First-principles data

According to r2SCAN meta-GGA, Au_Pb in K₂PbSeTe (P1̄) (1 out of 6) has a substitution energy E_sub of 1.17 eV.
At the SevenNet-0 (machine-learned potential) level, Ca_Cd in cinnabar-type CdTe (1 out of 12) shows a substitution energy E_sub of -2.23 eV.
According to SOGGA, Nb_Ta in Ba₃Ta₂O₇ (I4/mmm) (1 out of 4) (remark: doubtful: it includes the strain energy of another functional's geometry) has a substitution energy E_sub of 0.01 eV.
According to vdW-DF3-opt2, As_S (site 1 of 6) in TaMoS₃Te (Pm) (1 out of 12) has a substitution energy E_sub of 1.90 eV.
At the DFT (PBEsol) level, Cu_Pd (12-fold site) in La₃Pd₅Si (C2/m) (1 out of 20) shows a substitution energy E_sub of 1.08 eV.
According to r2SCAN meta-GGA, Si substituting for P (site 1 of 4) in Ga5AlP4As2 (Pm) (1 in 8) has a substitution energy E_sub of 1.95 eV.
According to SOGGA, As_S (site 1 of 3) in PtTa₂S₆ (C2/m) (1 out of 18) (remark: doubtful: it includes the strain energy of another functional's geometry) has a substitution energy E_sub of 1.53 eV.
At the r2SCAN meta-GGA level, Al substituting for Ge (site 1 of 2) in Ba4Ge2O (P21/m) (1 in 8) shows a substitution energy E_sub of 1.21 eV.
According to MACE-MPA-0 (machine-learned potential), Re_Mo (next to 8 Mo and 4 Ni) in Mo₆PtNi (P4/mmm) (1 out of 24) has a substitution energy E_sub of -0.36 eV.
According to r2SCAN+D3(BJ), Ba substituting for Cs in CsRb3Cu2P2 (Pm) (1 in 4) (remark: doubtful: it includes the strain energy of another functional's geometry) has a substitution energy E_sub of 0.12 eV.
At the SCAN+rVV10 level, Te_I in NaH₂I (P2₁/m) (1 out of 8) (remark: doubtful: it includes the strain energy of another functional's geometry) shows a substitution energy E_sub of 2.73 eV.
At the BEEF-vdW level, Pb substituting for In in LaCuIn (P31m) (1 in 9) shows a substitution energy E_sub of 0.18 eV.
According to DFT (PBEsol), Cd substituting for In (site 1 of 3) in Ag3In2GaSe6 (C2) (1 in 4) has a substitution energy E_sub of 0.61 eV.
At the r2SCAN+rVV10 level, S_O (site 2 of 3) in SrHfV₂O₈ (C2/m) (1 out of 32) (remark: doubtful: it includes the strain energy of another functional's geometry) shows a substitution energy E_sub of 2.22 eV.
At the r2SCAN-L level, Al_Si (site 4 of 7) in GeSi₇C₇Sn (P3m1) (1 out of 21) (remark: doubtful: it includes the strain energy of another functional's geometry) shows a substitution energy E_sub of -1.78 eV.
According to vdW-DF3-opt2, Al substituting for Mo (site 1 of 2) in δ-MoN (P63mc) (1 in 16) (remark: doubtful: it includes the strain energy of another functional's geometry) has a substitution energy E_sub of 0.30 eV.
According to DFT (PBEsol), Ge_Ag (site 2 of 2) in Ag₃PSe₄ (Pmn2₁) (1 out of 12) has a substitution energy E_sub of 0.74 eV.
According to DFT (PBEsol), As substituting for N (next to 1 Al and 3 In) in InAlN2 (R3m) (1 in 16) has a substitution energy E_sub of 3.78 eV.
At the DFT (PBEsol) level, P_Te (site 2 of 4) in Cd₅Hg₃Se₂Te₆ (Pmm2) (1 out of 12) shows a substitution energy E_sub of 1.21 eV.
According to r2SCAN meta-GGA, Sb_Se (5-fold site) in MnSe (Amm2) (1 out of 12) has a substitution energy E_sub of 2.36 eV.
According to r2SCAN+rVV10, Cr_Mo in WMoS₂Te₂ (R3m) (1 out of 4) has a substitution energy E_sub of 0.86 eV.
According to PET-OMat-S (machine-learned potential), Co_Ni (next to 3 Al, 1 Cu, 3 Ni and 4 Ti) in Ti₂Ni₃CuAl₂ (P3m1) (1 out of 12) has a substitution energy E_sub of 0.22 eV.
According to PET-OMat-S (machine-learned potential), Br substituting for Se in MgZnSeTe (R3m) (1 in 16) has a substitution energy E_sub of 0.38 eV.
According to DFT (PBEsol), I_Te in Pt₃Bi₄Te₂ (P31m) (1 out of 6) has a substitution energy E_sub of 0.18 eV.